* Sr3Zr3Sn2C2 in P-4m2: DFT-PBEsol volume 22.7 Å³/atom
* Pb₂ZrSnO₆ in Pmm2: DFT-PBE volume 14.8 Å³/atom